Simulation summary

NiSi2 (space group Fm-3m) was studied in r2SCAN+rVV10, where its DOS within ~0.2 eV of EF equals 0.271 states/eV per atom and its ⟨vF⟩ equals 6.597 10⁵ m/s. LiAu2Sb2 (space group I4/mmm) was studied in DFT-PBE, where its DOS within ~0.2 eV of EF equals 0.275 states/eV per atom. CuAl (space group P-6m2) ([1-100] axis strained uniaxially by -1%) was studied in DFT (LDA), where its DOS within ~0.2 eV of EF equals 0.223 states/eV per atom, its ⟨vF⟩ equals 8.180 10⁵ m/s, its strain energy Es equals 0.594 meV per atom and its uniaxial stress (+ tensile, − compressive) equals -1.553 GPa. fcc Cu was studied in LDA (VWN), where its DOS within ~0.2 eV of EF equals 0.297 states/eV per atom and its ⟨vF⟩ equals 10.97 10⁵ m/s. Within DFT-PBE, GeSi3C (space group R3m) ((0001)-plane biaxial strain: +1.2%) is found to have a DOS within ~0.2 eV of EF of 0.081 states/eV per atom, a strain energy Es of 2.620 meV per atom and a mean biaxial stress (tension positive) of 2.177 GPa. Within DFT (LDA), Zr2Zn (space group I4/mmm) (at the lattice parameters of AuZr2) is found to have a DOS within ~0.2 eV of EF of 1.126 states/eV per atom and a ⟨vF⟩ of 3.156 10⁵ m/s. TiNbCo2 (space group Pmm2) was studied in TPSS, where its DOS within ~0.2 eV of EF equals 0.945 states/eV per atom and its ⟨vF⟩ equals 2.562 10⁵ m/s. Within SCAN, Ta2CN (space group P4/nmm) is found to have a DOS within ~0.2 eV of EF of 0.346 states/eV per atom. NiCoFe (space group P3m1) ([0001]–[1-100] shear strain: +2.4%) was studied in DFT-PBE, where its DOS within ~0.2 eV of EF equals 1.228 states/eV per atom, its ⟨vF⟩ equals 2.433 10⁵ m/s, its spin polarization P close to the Fermi level equals -72.57 %, its max. atomic spin moment ms equals 2.499 μ_B, its strain energy Es equals 0.442 meV per atom and its τ_shear equals 0.464 GPa. Within DFT-PBE, PbPt6Sb (space group P4/mmm) ([110] axis strained uniaxially by +0.75%) (remark: doubtful) is found to have a DOS within ~0.2 eV of EF of 0.523 states/eV per atom. GaAuS2 (space group P4/nmm) (at the lattice parameters of AuGaSe2) was studied in DFT-PBEsol (remark: doubtful), where its DOS within ~0.2 eV of EF equals 0.269 states/eV per atom. B20 NiSi was studied in WC, where its DOS within ~0.2 eV of EF equals 0.343 states/eV per atom. Within DFT (LDA), Na2NI (space group P-6m2) is found to have a DOS within ~0.2 eV of EF of 0.331 states/eV per atom. IrSi (space group F-43m) was studied in DFT-PBEsol, where its DOS within ~0.2 eV of EF equals 0.376 states/eV per atom, its ⟨vF⟩ equals 8.373 10⁵ m/s and its total energy with respect to the Pnma structure equals 640.7 meV per atom. AlSb (space group P63/mmc) was studied in DFT (LDA), where its DOS within ~0.2 eV of EF equals 0.390 states/eV per atom, its ⟨vF⟩ equals 7.405 10⁵ m/s and its energy difference ΔE with respect to the zincblende phase equals 142.5 meV per atom. Within vdW-DF-cx, CdI2-type PtSe2 (ε_biax = -3% in the (0001) plane, all other strains zero) is found to have a DOS within ~0.2 eV of EF of 0.261 states/eV per atom, a ⟨vF⟩ of 4.856 10⁵ m/s, a strain energy Es of 30.49 meV per atom and a mean biaxial stress (tension positive) of -8.493 GPa.